First-principles data

| Formula | Symmetry | Functional | Result |
|---|---|---|---|
| B2 YZn | - | r2SCAN | phonon-limited resistivity at 300 K along the most conductive direction (r2SCAN) 38.64 micro-ohm cm |
| Ba2MgMoO6 | Fm-3m | r2SCAN+U | B_0 134 GPa |